AgZn2InTe4 (space group I-42m) by r²SCAN => bulk modulus 46 GPa
dolomite-type MgSn(BO3)2(10-17) slab by r²SCAN => surface energy 1.14 J/m²
Sr2MgWO6 (space group C2/m) by r²SCAN => energy of formation -3.02 eV per atom
Mn13Ge2 (space group C2/m) by r²SCAN => density 6.47 g/cm³, energy above competing phases 44 meV/atom, cohesive energy 3.36 eV/atom, states at Fermi level 0.61 per eV per atom
GaAlAsP (space group R3m) by r²SCAN => volume 21.6 Å³ per atom
Ag2CdSiS4 (space group Pmn21) by r2SCAN's bands fitted to HSE06's (with spin-orbit coupling) => band gap of the bands used, in HSE06 with spin-orbit coupling 2.20 eV
Mg2ZnN2 (space group I4/mmm) by r²SCAN => volume 15.9 Å³ per atom
Zn4Si2O7(OH)2·H2O (space group Imm2) by DD-r2SCANH with spin-orbit coupling => excess of the least direct gap over the band gap by DD-r2SCANH 0.24 eV